First-principles data

1. ordered LaCu2In0.5Ga1.5 [P-4m2]: r2SCAN CIE L* 77, a* coordinate in CIELAB color space 2, b* value 4, C* (CIELAB color) 4
2. Ca2Pt6ZnB [R-3m]: r2SCAN absorptive part of the interband relative permittivity at 0.5 eV 23, absorptive part of the interband relative permittivity at 0.75 eV 23, absorptive part of the interband relative permittivity at 1 eV 19, absorptive part of the interband relative permittivity at 1.25 eV 24, absorptive part of the interband relative permittivity at 1.5 eV 29, absorptive part of the interband relative permittivity at 2 eV 20